With DFT-r2SCAN, we obtain for the Ca4Pt3Au (100) surface (#123) (Ca2PtAu-terminated, with Ca2Pt2 beneath and, on the other side, Ca2Pt2-terminated, with Ca2PtAu beneath) a mean surface energy of 0.81 J/m² and a mean tensile surface stress averaged over directions of 1.1 N/m.

With DFT-r2SCAN, we obtain for the Ca2NiO4 (101) surface (#139) (NiO-terminated, with O beneath and, on the other side, O-terminated, with Ca beneath) a mean surface energy of 1.17 J/m² and a mean tensile surface stress averaged over directions of 0.4 N/m.

Calculations on the LaRh2SnGe (001) surface (#129) (La-terminated, with Ge beneath and, on the other side, Rh-terminated, with 2 Sn beneath) with DFT-r2SCAN yield a mean surface energy of 1.57 J/m² and a mean tensile surface stress averaged over directions of 0.8 N/m.

Calculations on the Ho2Pd2In (110) surface (#127) (Ho-terminated, with 2 In beneath and, on the other side, Pd-terminated, with Ho2Pd2 beneath) with DFT-r2SCAN yield a mean surface energy of 1.35 J/m² and a mean tensile surface stress averaged over directions of 1.1 N/m.

With DFT-r2SCAN, we obtain for the MnCo5Al4 (001) surface (#123) (Co-terminated, with Mn beneath and, on the other side, Al-terminated, with Co beneath) a mean surface energy of 2.65 J/m² and a mean tensile surface stress averaged over directions of 3.2 N/m.

With DFT-r2SCAN, we obtain for the (101) surface of CaYRh2Zn (Imm2) (ending in Zn over Y and, on the other side, ending in Ca over 2 Rh) a mean surface energy of 1.30 J/m² and a mean tensile surface stress averaged over directions of 2.2 N/m.

Calculations on the Hf2S3 (30-1) surface (#9) (Hf2S3-terminated, with Hf2S3 beneath) with DFT-r2SCAN yield a mean surface energy of 1.10 J/m² and a mean tensile surface stress averaged over directions of -0.2 N/m.

Calculations on the Ca2Ir2In (011) surface (#71) (In-terminated, with CaIr beneath and, on the other side, CaIr-terminated, with CaIr beneath) with DFT-r2SCAN yield a mean surface energy of 1.24 J/m² and a mean tensile surface stress averaged over directions of 0.4 N/m.

Calculations on the Mn3FeB4 (001) surface (#6) (Fe-terminated, with B beneath and, on the other side, Mn-terminated, with B, B, Mn and Mn beneath) with DFT-r2SCAN yield a mean surface energy of 3.06 J/m² and a mean tensile surface stress averaged over directions of -0.3 N/m.

Calculations on the ordered Hg0.5Cd0.5Se (101) surface (#122) (terminated by a half layer of Hg, with Se and Hg beneath and, on the other side, terminated by a half layer of Hg, with Se and Cd beneath) with r²SCAN+rVV10 yield a mean surface energy of 0.47 J/m², a filled surface states above valence top of 0.32 eV and a mean tensile surface stress averaged over directions of 0.2 N/m.

With DFT-r2SCAN, we obtain for the SrLaPd4In2 (10-10) surface (#187) (SrPd2-terminated, with LaPd2 beneath and, on the other side, terminated by 2 In, with LaPd2 beneath) a mean surface energy of 1.08 J/m² and a mean tensile surface stress averaged over directions of 0.9 N/m.

Calculations on the (20-1) surface of Sr3Al2Ge4 (C2/m) (ending in half a plane of Sr over Sr and, on the other side, ending in half a plane of Sr over Ge) with DFT-r2SCAN yield a mean surface energy of 0.85 J/m² and a mean tensile surface stress averaged over directions of 0.2 N/m.

With DFT-r2SCAN, we obtain for the orthorhombic Ru2Si3 (100) surface (Si-terminated, with Si and Ru beneath and, on the other side, Si-terminated, with 2 Ru beneath) a mean surface energy of 2.40 J/m² and a mean tensile surface stress averaged over directions of 2.4 N/m.

With DFT-r2SCAN, we obtain for the PrNi4Cd (311) surface (#216) (terminated by a half layer of Ni, with Pr beneath and, on the other side, terminated by a half layer of Ni, with Cd beneath) a mean surface energy of 1.60 J/m² and a mean tensile surface stress averaged over directions of 2.0 N/m.

Calculations on the brownmillerite Ca2MnAlO5 (110) surface (Mn-terminated, with CaO beneath and, on the other side, CaO-terminated, with 2 O beneath) with DFT-r2SCAN yield a mean surface energy of 1.54 J/m² and a mean tensile surface stress averaged over directions of 0.7 N/m.

Calculations on the L12 ScRh3 (100) surface (ScRh-terminated, with 2 Rh beneath and, on the other side, terminated by 2 Rh, with ScRh beneath) with DFT-r2SCAN yield a mean surface energy of 2.37 J/m² and a mean tensile surface stress averaged over directions of 2.6 N/m.

With DFT-r2SCAN, we obtain for the RhCuGa2 (010) surface (#67) (RhGa-terminated, with CuGa beneath and, on the other side, CuGa-terminated, with RhGa beneath) a mean surface energy of 1.51 J/m² and a mean tensile surface stress averaged over directions of 2.8 N/m.

With DFT-r2SCAN, we obtain for the CuGaSiSe4 (110) surface (#82) (terminated by a half layer of SiSe2, with CuGaSe2 beneath) a mean surface energy of 0.54 J/m², a filled surface states above valence top of 0.36 eV, an empty surface states below conduction bottom of 0.33 eV and a mean tensile surface stress averaged over directions of 0.3 N/m.

Calculations on the CuIn (0001) surface (#191) (terminated by 2 In, with Cu3In beneath and, on the other side, Cu3In-terminated, with 2 In beneath) with DFT-r2SCAN yield a mean surface energy of 0.78 J/m² and a mean tensile surface stress averaged over directions of 2.4 N/m.

Calculations on the (10-10) surface of Li13Sn5 (P-3m1) (ending in half a plane of Li4Sn2 over Li4Sn2 and, on the other side, ending in half a plane of Li4Sn2 over Li5Sn) with DFT-r2SCAN yield a mean surface energy of 0.80 J/m² and a mean tensile surface stress averaged over directions of 0.1 N/m.

Calculations on the (170) surface of BaSrZn3 (Cmcm) (ending in Zn (out of SrZn) over Ba (out of BaZn), Zn, Zn (out of BaZn), Zn (out of SrZn), Sr (out of SrZn) and BaZn and, on the other side, ending in Zn (out of SrZn) over Sr (out of SrZn), Ba (out of BaZn), Zn, Zn (out of BaZn), SrZn, Sr (out of SrZn) and BaZn) with r²SCAN+rVV10 yield a mean surface energy of 0.67 J/m² and a mean tensile surface stress averaged over directions of 0.3 N/m.

Calculations on the (0001) surface of Sr2CuZnO2Se2 (P3m1) (ending in Cu over Se and, on the other side, ending in O over Sr and Se) with DFT-r2SCAN yield a mean surface energy of 0.83 J/m² and a mean tensile surface stress averaged over directions of -0.1 N/m.

Calculations on the (111) surface of V7Ge (Pm-3) (ending in 3 V over Ge and, on the other side, ending in V over 3 V) with DFT-r2SCAN yield a mean surface energy of 2.72 J/m² and a mean tensile surface stress averaged over directions of 1.6 N/m.

Calculations on the (001) surface of BaRhIn3 (Cmmm) (ending in Ba2Rh2In over 5 In and, on the other side, ending in 5 In over Ba2Rh2In) with DFT-r2SCAN yield a mean surface energy of 0.97 J/m² and a mean tensile surface stress averaged over directions of 1.2 N/m.

With DFT-r2SCAN, we obtain for the Ba2NdRuO6 (11-1) surface (#12) (O-terminated, with NdRuO2 beneath and, on the other side, O-terminated, with 2 Ba beneath) a mean surface energy of 1.00 J/m² and a mean tensile surface stress averaged over directions of 0.8 N/m.

Calculations on the Ag2CdZn3Ga2S8 (001) surface (#1) (S-terminated, with CdZn beneath and, on the other side, AgGaS2-terminated, with S beneath) with DFT-r2SCAN yield a mean surface energy of 0.44 J/m² and a mean tensile surface stress averaged over directions of 0.3 N/m.

Calculations on the SrRhGe3 (101) surface (#107) (terminated by a half layer of Sr, with Ge and Rh beneath and, on the other side, terminated by a half layer of Sr, with Ge and Ge beneath) with DFT-r2SCAN yield a mean surface energy of 1.01 J/m² and a mean tensile surface stress averaged over directions of 1.4 N/m.

With DFT-r2SCAN, we obtain for the Ag3Sb (001) surface (#25) (Sb-terminated, with Ag beneath and, on the other side, Ag-terminated, with Ag and Ag beneath) a mean surface energy of 0.57 J/m² and a mean tensile surface stress averaged over directions of 1.6 N/m.

With DFT-r2SCAN, we obtain for the (101) surface of Tm6Ni2Ga (Immm) (ending in Ga over TmNi and, on the other side, ending in TmNi over 2 Tm) a mean surface energy of 1.27 J/m² and a mean tensile surface stress averaged over directions of 0.5 N/m.

Calculations on the A-site-ordered perovskite PrCu3Ru4O12 (110) surface (terminated by a half layer of O, with 2 O and O beneath and, on the other side, terminated by a half layer of O, with O beneath) with DFT-r2SCAN yield a mean surface energy of 1.56 J/m² and a mean tensile surface stress averaged over directions of 1.7 N/m.

With DFT-r2SCAN, we obtain for the SmPt2Si2 (001) surface (#129) (Sm-terminated, with Pt beneath and, on the other side, Si-terminated, with 2 Pt beneath) a mean surface energy of 1.73 J/m² and a mean tensile surface stress averaged over directions of 0.2 N/m.

With DFT-r2SCAN, we obtain for the (100) surface of W7Mo (Im-3m) (ending in W3Mo over 4 W and, on the other side, ending in 4 W over W3Mo) a mean surface energy of 4.29 J/m² and a mean tensile surface stress averaged over directions of 3.1 N/m.